r²SCAN, calibrated run on Cs2CaSnF6 (Fm-3m) finished: IS (119Sn) = 4.54 mm/s
r²SCAN+rVV10, calibrated run on CaCu2SnGeTe4 (P1, #1), element: Sn finished: IS (119Sn) = 3.50 mm/s